First-principles data

Task: estimate the LDA result for rhombohedral Co$_6$PdPtSi$_8$ (R3) (remark: doubtful: it includes the strain energy of another functional's geometry).
Answer: ΔE$_{mix}$ vs. R3 Co$_3$PdSi$_4$ and R3 Co$_3$PtSi$_4$ -0.597 meV/atom